First-principles data

O2 adsorbed on TiN(111), with a full layer of NH in the places of the next N (coverage 1.08 per nm², intact) was studied in RPBE (remark: an idealized termination; a bond of the surface opens), where its shortest O(adsorbate)-Ti(surface) bond length equals 1.86 angstrom.